compound & symmetry & case & theory & remark & result \\
\hline
AlAs & F-43m & recoiling As atom, bonded to 4 Al, 144-atom cell at 0 K, kicked along [0.17 -1 0.01], 48° from pointing at a bonded neighbour, on a line that passes 1.6 Å from the Al atom 4.4 Å ahead, one trajectory after a recoil of 17.2 eV & DFT (r2SCAN) & not checked against measurements & E$_{stored}$ (relaxed defect configuration) 7.84 eV \\
GaN & P6$_{3}$mc, #186 & N primary knock-on atom (PKA), wurtzite structure, bonded to 4 Ga, 192-atom cell at 0 K, kicked along [0.45 -1 0.55 0.56], 32° from pointing at a bonded neighbour, on a line that passes 1.0 Å from the Ga atom 1.6 Å ahead, one trajectory after a recoil of 15.7 eV & HSE06 on r²SCAN geometries & not checked against measurements & E$_{stored}$ (relaxed defect configuration) 7.42 eV \\
Sb2Te3 & - & recoiling Sb atom, tetradymite structure, bonded to 6 Te, 140-atom cell at 0 K, at r2SCAN+rVV10's lattice, kicked about 3° off [000-1], 49° from pointing at a bonded neighbour, on a line that passes 2.3 Å from the Sb atom 4.0 Å ahead & r²SCAN molecular dynamics & not checked against measurements & stored energy of the relaxed damage for a recoil energy of 5.76 eV 2.77 eV; stored energy of the relaxed damage for a recoil energy of 6.91 eV 2.76 eV \\
BN & F$\bar{4}$3m, #216 & B primary knock-on atom (PKA), bonded to 4 N, 184-atom cell at 0 K, kicked along [-1 0.15 0.55], 46° from pointing at a bonded neighbour, on a line that passes 0.7 Å from the N atom 2.9 Å ahead, one trajectory after a recoil of 97.2 eV & RPBE on r²SCAN geometries & not checked against measurements & E$_{stored}$ (relaxed defect configuration) 15.28 eV \\
AlSb & F$\bar{4}$3m, #216 & Al primary knock-on atom (PKA), bonded to 4 Sb, 144-atom cell at 0 K, kicked about 3° off [110], 38° from pointing at a bonded neighbour, on a line that passes 0.2 Å from the Al atom 4.4 Å ahead, one trajectory after a recoil of 11.9 eV & HSE06 on r²SCAN geometries & not checked against measurements & E$_{stored}$ (relaxed defect configuration) 2.66 eV \\
InGaZnO$_{4}$ & - & O primary knock-on atom (PKA), layered, Ga/Zn-ordered structure, axes b < a < c, bonded to 3 In and 1 Zn, 182-atom cell at 0 K, kicked about 3° off [100], 60° from pointing at a bonded neighbour, on a line that passes 0.9 Å from the In atom 3.9 Å ahead, one trajectory after a recoil of 14.3 eV & RPBE on r²SCAN geometries & not checked against measurements; may depend on the k-points and the cell's size & E$_{stored}$ (relaxed defect configuration) 5.79 eV \\